Formula	Case	Method	Result
gaseous InCl2(OH)⁻	doublet, anion of: dichloro(hydroxo)indium	ωB97X-D3(BJ)	shortest In-Cl distance (center to ligand) 2.443 Å; longest In-Cl distance (center to ligand) 2.460 Å; In-O distance 2.051 Å; Cl-In-Cl angle 108 degrees; smallest Cl-In-O angle 102 degrees; largest Cl-In-O angle 109 degrees
gaseous InCl2(dmp)⁻	doublet, anion of: dichloro(3-dimethylaminopropyl)indium	ωB97X-D3(BJ)	shortest In-Cl distance (center to ligand) 2.494 Å; longest In-Cl distance (center to ligand) 2.510 Å; In-C distance (center to ligand) 2.208 Å; In-N distance 2.838 Å; smallest C-In-Cl angle 101 degrees; largest C-In-Cl angle 103 degrees